Calculated properties

We ran PBEsol ΔSCF on r²SCAN+rVV10 geometries on a C atom (in C12H33HfN4; bonded to 3 H and N; 2.3 Å above the adsorbate-free surface's top heavy atom; one of 2 alike) of reacted Hf(NEtMe)4 (turned into C12H33HfN4 (with H from the slab, on O)) on hydroxylated α-quartz SiO2(0001) (9.7 geminal OH/nm²) (coverage = 0.70/nm2) (remark: not checked against measurements; other products may be lower) and found that its C 1s core-level shift relative to C bonded to 3 H and one N in gas-phase Hf(NEtMe)4 is 0.01 eV.

We ran r²SCAN ΔSCF on r²SCAN+rVV10 geometries on a C atom (bonded to 2 O and C) of intact adsorbed acetic acid on Ru(0001), with a quarter layer of O in hcp hollows (2×2) (coverage 0.99 per nm²) (remark: not checked against measurements) and found that its C 1s CLS (reference: C bonded to 2 O and C in AcOH gas, adsorbate-free surface WF added) is -2.36 eV, its initial-state (IS) contribution to the C 1s core-electron binding energy (CEBE) shift from C coordinated by 2 O and one C in gaseous AcOH, corrected by adding the adsorbate-free substrate's work function is 1.58 eV and its C 1s binding-energy shift due to final-state screening (relative to C with bonds to 2 O and C in AcOH vapour, after adding the adsorbate-free surface's work function) is -3.94 eV.

We ran HSE06 ΔSCF on r²SCAN+rVV10 geometries on a C atom (bonded to 2 F, and to 2 Si of the surface) of intact adsorbed CF2 on pristine p(2×2)-reconstructed Si(100) with buckled dimers (coverage = 0.85/nm2) (remark: not checked against measurements) and found that its ΔEB(C 1s) relative to C bound to 2 F in CF2(g) is -6.09 eV.

We ran HSE06 ΔSCF on r²SCAN+rVV10 geometries on a C atom (bonded to 3 H and Al; one of 2 alike) of intact adsorbed AlMe2(OiPr) on hydroxylated α-Al2O3 (0001) facet with bridge-bonded OH at a surface concentration of 15.3/nm² (coverage = 0.73/nm2) (remark: not checked against measurements) and found that its C 1s binding energy shift relative to C bonded to 3 H and Al in gas-phase AlMe2(OiPr) is -2.13 eV.

We ran HSE06 ΔSCF on r²SCAN+rVV10 geometries on a C atom (bonded to H, N and C; one of 2 alike) of intact adsorbed pyridine on pristine monoclinic HfO2(-111) (coverage = 0.76/nm2) (remark: not checked against measurements) and found that its core-level C 1s binding-energy shift (relative to C bonded to H, N and C in gaseous pyridine) is 0.15 eV.

We ran r²SCAN ΔSCF on r²SCAN+rVV10 geometries on a C atom (bonded to N and 2 C, and to Mo of the surface; C-N 1.40 Å, C-C 1.41 to 1.45 Å, C-surface Mo 2.19 Å) of intact adsorbed benzotriazole on pristine molybdenum (110) substrate (coverage = 0.89/nm2) (remark: not checked against measurements) and found that its core-level C 1s binding-energy shift (relative to C bonded to N and 2 C in gaseous benzotriazole, 1.38, 1.40 and 1.41 Å from its heavy neighbours, after adding the adsorbate-free surface's work function) is -1.12 eV, its initial-state part of the C 1s shift (relative to C bonded to N and 2 C in gaseous benzotriazole, 1.38, 1.40 and 1.41 Å from its heavy neighbours, after adding the adsorbate-free surface's work function) is 1.83 eV and its final-state (screening) part of the C 1s shift (relative to C bonded to N and 2 C in gaseous benzotriazole, 1.38, 1.40 and 1.41 Å from its heavy neighbours, after adding the adsorbate-free surface's work function) is -2.95 eV.

When a C atom (in C9H15Pt; bonded to 3 H and Pt; C-Pt 2.05 Å) of the adsorbed product of the step Pt(MeCp)Me3 → C9H15Pt* + H* (Pt(MeCp)Me3 dissociates at a C-H bond of the ring's methyl) on bare Ir(111) (coverage 0.98 per nm²) is calculated with RPBE ΔSCF on r²SCAN+rVV10 geometries (remark: not checked against measurements; the product may have lower forms; a charge-transfer final state, so the main line may lie higher), the C 1s binding energy shift relative to C bonded to 3 H and Pt in gas-phase MeCpPtMe3, with the work function of the adsorbate-free surface added is 0.16 eV.